- electron-impact fragmentation of MnBr(CO)₃ gas into the anion MnBr(CO)₂⁻ and the cation CO⁺: r²SCAN-D4//ωB97X-D3(BJ) (remark: not checked against measurements; the double hybrid and the other functionals disagree; a ground state's spin is unsure) 0 K thermochemical threshold energy 13.39 eV
- H atom elimination from GeH₃Br upon gas-phase electron capture to leave the GeH₂Br⁻ anion: r²SCAN-D4//ωB97X-D3(BJ) (remark: not checked against measurements) 0 K thermochemical threshold energy 1.03 eV
- RuO₂Br + Br⁻ channel of DEA to gaseous RuO₂Br₂: CCSD(T)//ωB97X-D3(BJ) (remark: not checked against measurements; some of this molecule's thresholds have a large triples correction) 0 K thermochemical threshold energy -1.35 eV
- dissociative electron capture by gaseous BCl₂(OH) to form the BCl₂⁻ anion and neutral OH: ωB97M-V//ωB97X-D3(BJ) (remark: not checked against measurements) 0 K thermochemical threshold energy 4.94 eV
- the gas-phase dissociative electron attachment e⁻ + BF3(NHMe2) → BF3⁻ + HNMe2: CCSD(T)//ωB97X-D3(BJ) (remark: not checked against measurements) 0 K thermochemical threshold energy 1.86 eV
- the gas-phase dissociative electron attachment e⁻ + Al(allyl) → Al + allyl⁻: CCSD(T)//ωB97X-D3(BJ) (remark: not checked against measurements) 0 K thermochemical threshold energy 2.18 eV
- Sn(CF₃) + H⁺ + 2e⁻ channel in the electron ionization of gas-phase SnH(CF₃): CCSD(T)//ωB97X-D3(BJ) (remark: not checked against measurements) 0 K thermochemical threshold energy 16.20 eV
- gas-phase dissociative ionization e⁻ + Mg(OH)(OEt) → Mg(OEt)⁺ + OH + 2 e⁻: r²SCAN-D4//ωB97X-D3(BJ) (remark: not checked against measurements) 0 K thermochemical threshold energy 11.77 eV
- the gas-phase dissociative ionization e⁻ + ZnH(hmds) → Zn(hmds) + H⁺ + 2 e⁻, hmds: bis(trimethylsilyl)amido: PBE0-D3(BJ)//ωB97X-D3(BJ) (remark: not checked against measurements) 0 K thermochemical threshold energy 16.99 eV
- gas-phase dissociative ionization e⁻ + Si(NEtMe)(OMe)3 → Si(OMe)3 + NEtMe⁺ (rearranged) + 2 e⁻: ωB97M-V//ωB97X-D3(BJ) (remark: not checked against measurements) 0 K thermochemical threshold energy 9.63 eV
- gas-phase dissociative ionization e⁻ + Ge(O)Me → GeO⁺ + CH3 + 2 e⁻: B2GP-PLYP-D3(BJ)//ωB97X-D3(BJ) (remark: not checked against measurements) 0 K thermochemical threshold energy 11.40 eV
- gas-phase ion-pair formation e⁻ + Rh(Me-amd)(CO)2 → Rh(CO)2⁺ + Me-amd⁻ + e⁻, Me-amd: N,N'-dimethylacetamidinato: ωB97M-V//ωB97X-D3(BJ) (remark: not checked against measurements; a ground state's spin is unsure) 0 K thermochemical threshold energy 9.77 eV
- gas-phase ion-pair dissociation e⁻ + SiFBr₂ → SiBr₂⁺ + F⁻ + e⁻: r²SCAN-D4//ωB97X-D3(BJ) (remark: not checked against measurements) 0 K thermochemical threshold energy 10.58 eV
- gas-phase dissociative electron attachment e⁻ + Co(tmeda) → Co⁻ + tmeda, tmeda: tetramethylethylenediamine: PBE0-D3(BJ)//ωB97X-D3(BJ) (remark: not checked against measurements; a ground state's spin is unsure) 0 K thermochemical threshold energy 0.11 eV
- gas-phase dissociative ionization e⁻ + Hf(OMe)3 → Hf(OMe)2 + OCH3⁺ (rearranged) + 2 e⁻: r²SCAN-D4//ωB97X-D3(BJ) (remark: not checked against measurements) 0 K thermochemical threshold energy 12.63 eV
- I atom elimination from CHClI upon gas-phase electron capture to leave the CHCl⁻ anion: CCSD(T)//ωB97X-D3(BJ) (remark: not checked against measurements) 0 K thermochemical threshold energy 1.08 eV
- gas-phase ion-pair dissociation e⁻ + CFCl₃ → CFCl₂⁺ + Cl⁻ + e⁻: r²SCAN-D4//ωB97X-D3(BJ) (remark: not checked against measurements) 0 K thermochemical threshold energy 7.68 eV
- gas-phase dissociative electron attachment e⁻ + YCl2(NEtMe) → YCl2 + NEtMe⁻: PBE0-D3(BJ)//ωB97X-D3(BJ) (remark: not checked against measurements) 0 K thermochemical threshold energy 3.17 eV
- the gas-phase dissociative electron attachment e⁻ + InMe2Ph → InMe2 + Ph⁻: B2GP-PLYP-D3(BJ)//ωB97X-D3(BJ) (remark: not checked against measurements) 0 K thermochemical threshold energy 2.19 eV
- the gas-phase dissociative ionization e⁻ + ZrCp(NMe2)3 → ZrCp(NMe2)2⁺ + NMe2 + 2 e⁻: B2GP-PLYP-D3(BJ)//ωB97X-D3(BJ) (remark: not checked against measurements) 0 K thermochemical threshold energy 8.81 eV
- gas-phase dissociative electron attachment e⁻ + CuCl(SMe2) → CuCl⁻ + Me2S: CCSD(T)//ωB97X-D3(BJ) (remark: not checked against measurements) 0 K thermochemical threshold energy 0.60 eV
- the gas-phase dissociative electron attachment e⁻ + Ti(C5Me5) → Ti + C5Me5⁻: PBE0-D3(BJ)//ωB97X-D3(BJ) (remark: not checked against measurements; a ground state's spin is unsure) 0 K thermochemical threshold energy 2.36 eV
- the gas-phase dissociative ionization e⁻ + AlFCl → AlCl + F⁺ + 2 e⁻: ωB97M-V//ωB97X-D3(BJ) (remark: not checked against measurements) 0 K thermochemical threshold energy 21.86 eV
- gas-phase ion-pair formation e⁻ + AuMe(NH3) → Au(NH3)⁺ + CH3⁻ + e⁻: PBE0-D3(BJ)//ωB97X-D3(BJ) (remark: not checked against measurements) 0 K thermochemical threshold energy 10.15 eV